Task: estimate the PBEsol ΔSCF on r2SCAN+rVV10 geometries result for a C atom (bonded to H, C and S, and to Ru of the surface) of intact adsorbed thiophene on Ru(0001) surface with a 1/4 ML p(2×2) oxygen adlayer in hcp hollow sites (θ = 0.99 nm⁻²) (remark: its lab check passed, but had no case like this; partly dissociated, with a bond stretched by over 18%; a bond of the surface opens).
Answer: EB(C 1s) (EF = 0, calibrated to one experimental line) 284.20 eV

Task: estimate the r2SCAN ΔSCF on r2SCAN+rVV10 geometries result for a C atom (bonded to O, and to Ir of the surface) of intact adsorbed Mo(CO)6 on 0.25 ML O(fcc)/Ir(111)-(2×2) (θ = 0.98 nm⁻²) (remark: its lab check passed, but had no case like this; partly dissociated, with a bond stretched by over 18%; at best metastable, as a reacted form is lower; a bond of the surface opens).
Answer: EB(C 1s) (EF = 0, calibrated to one experimental line) 286.15 eV

Task: estimate the PBEsol ΔSCF on r2SCAN+rVV10 geometries result for a C atom (bonded to H and 2 C, and to Ni of the surface) of intact adsorbed hexafluoroacetylacetone (enol) on NiAl(110) (clean surface) (θ = 1.08 nm⁻²) (remark: its lab check passed, but had no case like this).
Answer: EB(C 1s) (EF = 0, calibrated to one experimental line) 284.70 eV

Task: estimate the r2SCAN ΔSCF on r2SCAN+rVV10 geometries result for a C atom (bonded to 2 H and C, and to 2 Ru of the surface; one of 2 alike) of intact adsorbed (2,4-dimethylpentadienyl)(ethylcyclopentadienyl)ruthenium on RuAl(110) (clean surface) (θ = 1.00 nm⁻²) (remark: its lab check passed, but had no case like this; partly dissociated, with a bond stretched by over 18%).
Answer: EB(C 1s) (EF = 0, calibrated to one experimental line) 284.14 eV

Task: estimate the HSE06 ΔSCF on r2SCAN+rVV10 geometries result for a C atom (bonded to H, 2 C and Y; C-C 1.41 Å, C-Y 2.72 Å; one of 6 alike) of gaseous tris(methylcyclopentadienyl)yttrium (Y(MeCp)3) (single molecule in vacuum) (remark: its lab check passed, but lacked some of these elements).
Answer: C 1s binding energy (referenced to the vacuum level, calibrated to one measured line) 289.36 eV and ΔBE(C 1s) vs. gas-phase CH4 (reference C bonded to 4 H) -1.48 eV

Q: What does PBEsol ΔSCF on r2SCAN+rVV10 geometries give for a C atom (in C2H6N; bonded to 3 H and N; one of 2 alike) of reacted Sn(NMe2)4 (split into C6H18N3Sn (on Ti) and C2H6N (on Ti)) on TiN(100) (clean surface) (θ = 0.86 nm⁻²) (remark: its lab check passed, but had no case like this; other products may be lower)?
A: The EB(C 1s) (EF = 0, calibrated to one experimental line) is 285.80 eV.

Task: estimate the PBEsol ΔSCF on r2SCAN+rVV10 geometries result for a C atom (bonded to 3 H and N; C-N 1.45 Å) of intact adsorbed ZrCp(NMe2)3 on clean (0001)-oriented α-Al2O3 surface (θ = 0.73 nm⁻²) (remark: its lab check passed, but had no case like this; partly dissociated, with a bond stretched by over 18%; at best metastable, as a reacted form is lower).
Answer: C 1s binding energy (referenced to the vacuum level of the adsorbate-free surface, calibrated to one measured line) 290.99 eV

Task: estimate the HSE06 ΔSCF on r2SCAN+rVV10 geometries result for a C atom (in C5MoO5; bonded to O and Mo; C-O 1.15 Å, C-Mo 2.04 Å; one of 4 alike) of the adsorbed product of the step Mo(CO)6 → Mo(CO)5* + CO on (0001) face of beta-Si3N4 bearing 6.0 NH2 and 6.0 NH species per square nanometre (θ = 0.67 nm⁻²) (remark: its lab check passed, but had no case like this; the product may have lower forms).
Answer: C 1s binding energy (referenced to the vacuum level of the adsorbate-free surface, calibrated to one measured line) 291.22 eV

Task: estimate the PBEsol ΔSCF on r2SCAN+rVV10 geometries result for a C atom (in CHF2; bonded to H and 2 F, and to Si of the surface) of reacted CF2 (turned into CHF2 (with H from the slab, on Si)) on dimerized Si(100) (2×1) with a monolayer of H, one on each dimer atom (θ = 0.85 nm⁻²) (remark: other products may be lower).
Answer: C 1s binding energy (referenced to the vacuum level of the adsorbate-free surface, calibrated to one measured line) 292.95 eV

Q: What does HSE06 ΔSCF on r2SCAN+rVV10 geometries give for a C atom (in a molecule with no bond to the surface; bonded to 3 H and C; one of 2 alike) of intact adsorbed 3-hexyne on am-SiO2 with a surface OH concentration of 4.1 per nm² (θ = 0.69 nm⁻²) (remark: its lab check passed, but had no case like this; one small patch, and a learned potential made the glass; the surface is metastable, as it has a lower form)?
A: The C 1s binding energy (referenced to the vacuum level of the adsorbate-free surface, calibrated to one measured line) is 290.29 eV.

Task: estimate the PBEsol ΔSCF on r2SCAN+rVV10 geometries result for a C atom (bonded to 3 H and N; one of 4 alike) of intact adsorbed Zr(NEtMe)4 on bare CoSi2(111), ending in a Si-Co-Si trilayer (coverage 0.91 per nm²) (remark: its lab check passed, but had no case like this).
Answer: EB(C 1s) (EF = 0, calibrated to one experimental line) 285.38 eV

Q: What does HSE06 ΔSCF on r2SCAN+rVV10 geometries give for a C atom (in C4H10Al; bonded to 2 H, C and Al; C-C 1.54 Å, C-Al 2.01 Å) of reacted AlEt3 (split into C4H10Al (on O) and C2H5 (on Ga)) on am-InGaZnO4 with a surface OH concentration of 6.9 per nm² (θ = 0.86 nm⁻²) (remark: its lab check passed, but had no case like this; one small patch, and a learned potential made the glass; the surface is metastable, as it has a lower form; other products may be lower)?
A: The C 1s binding energy (referenced to the vacuum level of the adsorbate-free surface, calibrated to one measured line) is 288.48 eV.

Task: estimate the r2SCAN ΔSCF on r2SCAN+rVV10 geometries result for a C atom (in C6H17HfN2O; bonded to 3 H and C; one of 2 alike) of the adsorbed product of the step O-Hf(NEtMe)3* + H2O → O-Hf(NEtMe)2(OH)* + HNEtMe (earlier: Hf(NEtMe)4 binds at O-H and loses NEtMe as HNEtMe) on hydroxylated (001) face of monoclinic-phase HfO2 bearing 7.6 bridging OH groups per square nanometer (θ = 0.95 nm⁻²) (remark: its lab check passed, but had no case like this; the product may have lower forms).
Answer: C 1s binding energy (referenced to the vacuum level of the adsorbate-free surface, calibrated to one measured line) 289.54 eV

Task: estimate the HSE06 ΔSCF on r2SCAN+rVV10 geometries result for a C atom (bonded to 2 H, C and S) of intact adsorbed EtSH on GaAs(110) (clean surface) (θ = 0.74 nm⁻²) (remark: its lab check passed, but had no case like this; less sure, as electrons probably drifted into a level that the hole pulls down).
Answer: C 1s binding energy (referenced to the vacuum level of the adsorbate-free surface, calibrated to one measured line) 290.82 eV

Task: estimate the r2SCAN ΔSCF on r2SCAN+rVV10 geometries result for a C atom (bonded to 3 H and N; one of 2 alike) of gaseous N,N'-diisopropyl-N'',N''-dimethylguanidine (Hguan) (isolated molecule).
Answer: C 1s binding energy (referenced to the vacuum level, calibrated to one measured line) 291.00 eV, ΔBE(C 1s) vs. gas-phase CH4 (reference C bonded to 4 H) 0.16 eV, C 1s XPS shift due to initial-state effects, relative to C with 4 bonded H neighbors in CH4 vapor 0.86 eV and final-state component ΔE_final of the C 1s shift from C bonded to 4 H in CH4 gas -0.70 eV

Q: What does PBEsol ΔSCF on r2SCAN+rVV10 geometries give for a C atom (in C6H19N2Si, which has no bond to the surface; bonded to 3 H and N; C-N 1.46 Å) of reacted SiMe2(NMe2)2 (turned into C6H19N2Si (with H from the slab, with no bond to the surface)) on hydroxylated (001) surface of anatase TiO2 with 4.7 terminal OH groups per nm² (θ = 0.78 nm⁻²) (remark: its lab check passed, but had no case like this; the real surface's full reconstruction is left out; other products may be lower)?
A: The C 1s binding energy (referenced to the vacuum level of the adsorbate-free surface, calibrated to one measured line) is 291.04 eV.

Q: What does RPBE ΔSCF on r2SCAN+rVV10 geometries give for a C atom (in CH3Al; bonded to 3 H and Al) of reacted AlMe3 (split into CH3Al (on W) and 2 × CH3 (on W)) on pristine W(110) (θ = 0.88 nm⁻²) (remark: its lab check passed, but had no case like this; other products may be lower)?
A: The EB(C 1s) (EF = 0, calibrated to one experimental line) is 283.53 eV.

Q: What does RPBE ΔSCF on r2SCAN+rVV10 geometries give for a C atom (bonded to 3 H and Hf) of gaseous methoxo(methyl)bis(methylcyclopentadienyl)hafnium (Hf(MeCp)2Me(OMe)) (single molecule in vacuum) (remark: its lab check passed, but lacked some of these elements)?
A: The C 1s binding energy (referenced to the vacuum level, calibrated to one measured line) is 288.16 eV and the ΔBE(C 1s) vs. gas-phase CH4 (reference C bonded to 4 H) is -2.68 eV.

Q: What does RPBE ΔSCF on r2SCAN+rVV10 geometries give for a C atom (in C4H10AlO; bonded to 3 H and Al) of reacted AlMe2(OiPr) (split into C4H10AlO (on Mo and O) and CH3 (on Mo)) on Mo(110), with half a layer of O in threefold hollows (2×1) (coverage 0.89 per nm²) (remark: its lab check passed, but had no case like this; other products may be lower; the hole is probably overscreened in this small cell)?
A: The EB(C 1s) (EF = 0, calibrated to one experimental line) is 284.43 eV.

Q: What does PBEsol ΔSCF on r2SCAN+rVV10 geometries give for a C atom (bonded to O and 2 C, and to Rh of the surface; C-O 1.37 Å, C-C 1.47 to 1.52 Å, C-surface Rh 2.12 Å) of intact adsorbed hexafluoroacetylacetone (enol) on pristine Rh(111) (θ = 1.01 nm⁻²) (remark: its lab check passed, but had no case like this)?
A: The EB(C 1s) (EF = 0, calibrated to one experimental line) is 285.48 eV.

Task: estimate the PBEsol ΔSCF on r2SCAN+rVV10 geometries result for a C atom (bonded to 2 H, N and C; one of 2 alike) of gaseous ethylenediamine (isolated molecule).
Answer: C 1s binding energy (referenced to the vacuum level, calibrated to one measured line) 291.35 eV and ΔBE(C 1s) vs. gas-phase CH4 (reference C bonded to 4 H) 0.51 eV

Q: What does r2SCAN ΔSCF on r2SCAN+rVV10 geometries give for a C atom (bonded to H, C and Si) of gaseous vinyltrimethylsilane (SiMe3(vinyl)) (single molecule in vacuum)?
A: The C 1s binding energy (referenced to the vacuum level, calibrated to one measured line) is 289.75 eV, the ΔBE(C 1s) vs. gas-phase CH4 (reference C bonded to 4 H) is -1.09 eV, the C 1s XPS shift due to initial-state effects, relative to C with 4 bonded H neighbors in CH4 vapor is 0.18 eV and the final-state component ΔE_final of the C 1s shift from C bonded to 4 H in CH4 gas is -1.27 eV.

Task: estimate the PBEsol ΔSCF on r2SCAN+rVV10 geometries result for a C atom (in C2H5S; bonded to 2 H, C and S) of reacted EtSH (split into C2H5S (on In) and H (on O)) on hydroxylated bixbyite In2O3(111), with 3.4 bridging OH per nm² (coverage 0.56 per nm²) (remark: its lab check passed, but had no case like this; other products may be lower).
Answer: C 1s binding energy (referenced to the vacuum level of the adsorbate-free surface, calibrated to one measured line) 289.54 eV

Task: estimate the r2SCAN ΔSCF on r2SCAN+rVV10 geometries result for a C atom (bonded to H, 2 C and La; C-C 1.41 Å, C-La 2.85 Å; one of 6 alike) of gaseous tris(isopropylcyclopentadienyl)lanthanum (La(iPrCp)3) (single molecule in vacuum) (remark: its lab check passed, but lacked some of these elements).
Answer: C 1s binding energy (referenced to the vacuum level, calibrated to one measured line) 289.18 eV, ΔBE(C 1s) vs. gas-phase CH4 (reference C bonded to 4 H) -1.66 eV, C 1s XPS shift due to initial-state effects, relative to C with 4 bonded H neighbors in CH4 vapor 0.23 eV and final-state component ΔE_final of the C 1s shift from C bonded to 4 H in CH4 gas -1.89 eV

Q: What does HSE06 ΔSCF on r2SCAN+rVV10 geometries give for a C atom (bonded to 2 H, C and In; one of 2 alike) of gaseous (bis(trimethylsilyl)amido)diethylindium (InEt2(hmds)) (single molecule in vacuum) (remark: its lab check passed, but lacked some of these elements)?
A: The C 1s binding energy (referenced to the vacuum level, calibrated to one measured line) is 289.50 eV and the ΔBE(C 1s) vs. gas-phase CH4 (reference C bonded to 4 H) is -1.34 eV.

Task: estimate the HSE06 ΔSCF on r2SCAN+rVV10 geometries result for a C atom (bonded to 3 H and C) of gaseous ethoxytrimethylsilane (SiMe3(OEt)) (single molecule in vacuum).
Answer: C 1s binding energy (referenced to the vacuum level, calibrated to one measured line) 290.52 eV and ΔBE(C 1s) vs. gas-phase CH4 (reference C bonded to 4 H) -0.32 eV

Task: estimate the HSE06 ΔSCF on r2SCAN+rVV10 geometries result for a C atom (in C5H7O2; bonded to H and 2 C) of reacted acetylacetone (enol) (split into C5H7O2 (on Ga) and H (on O)) on bare (010) β-Ga2O3 (θ = 0.73 nm⁻²) (remark: its lab check passed, but had no case like this; the surface is metastable, as it has a lower form; other products may be lower).
Answer: C 1s binding energy (referenced to the vacuum level of the adsorbate-free surface, calibrated to one measured line) 290.67 eV

Q: What does r2SCAN ΔSCF on r2SCAN+rVV10 geometries give for a C atom (bonded to 2 H and 2 C) of gaseous 1-methylcyclopentadiene (MeCpH) (single molecule in vacuum)?
A: The C 1s binding energy (referenced to the vacuum level, calibrated to one measured line) is 290.72 eV, the ΔBE(C 1s) vs. gas-phase CH4 (reference C bonded to 4 H) is -0.12 eV, the C 1s XPS shift due to initial-state effects, relative to C with 4 bonded H neighbors in CH4 vapor is 0.69 eV and the final-state component ΔE_final of the C 1s shift from C bonded to 4 H in CH4 gas is -0.81 eV.

Q: What does r2SCAN ΔSCF on r2SCAN+rVV10 geometries give for a C atom (in C5O5W; bonded to O and W; one of 3 alike) of reacted W(CO)6 (split into C5O5W (on Co) and CO (on Co)) on pristine Co(0001) (θ = 1.19 nm⁻²) (remark: its lab check passed, but had no case like this; other products may be lower)?
A: The EB(C 1s) (EF = 0, calibrated to one experimental line) is 285.67 eV.

Q: What does PBEsol ΔSCF on r2SCAN+rVV10 geometries give for a C atom (bonded to H, O and 2 C; one of 3 alike) of gaseous triisopropoxyborane (B(OiPr)3) (single molecule in vacuum)?
A: The C 1s binding energy (referenced to the vacuum level, calibrated to one measured line) is 291.95 eV and the ΔBE(C 1s) vs. gas-phase CH4 (reference C bonded to 4 H) is 1.11 eV.

Task: estimate the PBEsol ΔSCF on r2SCAN+rVV10 geometries result for a C atom (bonded to 3 H and N) of intact adsorbed MeNH2 on pristine Cu(111) (θ = 1.14 nm⁻²) (remark: its lab check passed, but had no case like this).
Answer: EB(C 1s) (EF = 0, calibrated to one experimental line) 285.87 eV

Task: estimate the HSE06 ΔSCF on r2SCAN+rVV10 geometries result for a C atom (bonded to 3 H and C; C-C 1.50 Å) of gaseous acetylacetone (enol) (Hacac) (single molecule in vacuum).
Answer: C 1s binding energy (referenced to the vacuum level, calibrated to one measured line) 290.94 eV and ΔBE(C 1s) vs. gas-phase CH4 (reference C bonded to 4 H) 0.10 eV